DFT results

compound, space group, system, theory, result
Cd1 S1 Se1 Zn1, R3m, -, derived from AFQMC on cohesion (with the RPA's size correction), correlation contribution to the cohesive energy 1.12 eV per atom
rubidium hexafluoroscandate (Rb3ScF6), Fm-3m, -, hybrid DFT (HSE06), calculated least direct gap 8.40 eV
Au1 Ca1(150), Cmcm, -, DFT (r2SCAN), work function 3.0 eV
defect chalcopyrite magnesium gallium selenide, -, -, AFQMC on cohesion (against r2SCAN), correction by AFQMC to the cohesive energy 0.07 eV per atom
iron(II) titanate (FeTiO3), Cc, -, r2SCAN+U, mean voltage with Li down to 1.5 V 2.15 V; capacity for Li down to 1.5 V 353 mAh/g; change of volume with Li down to 1.5 V 23 %; share of the capacity that fully reducing Fe could supply 100 %
CeCuSi, P63/mmc, -, DFT (r2SCAN), density 6.26 g/cm³; energy above competing phases -50 meV/atom; cohesive energy 4.81 eV/atom; states at Fermi level 0.60 per eV per atom
carbon tetrafluoride (CF4), C2/c, (001)-oriented surface, r2SCAN+D4, surface energy 0.1 J/m2
Co1 Fe6 Ge1(01-15), R-3m, -, DFT (r2SCAN), work function 4.2 eV